LDA on r2SCAN+rVV10 geometries predicts that a free-standing (-111) slab of monoclinic (P21/c) Hf0.5Zr0.5O2 with 6 cation layers (Hf and Zr in alternate planes, with 2 H2O taken up on each face, doped with 1 Sr for Hf and 1 O vacancy per 44 Å² cell, dopants in the middle layers) (remark: not checked against measurements) has a dopant formation energy with rock-salt SrO as source and monoclinic HfO2 as sink of 1.521 eV per Sr.